DFT results

TiLi₂N₂ in #164
functional: PBEsol-1/2
difference between the minimum direct gap and the fundamental gap in PBEsol-1/2: 0.58 eV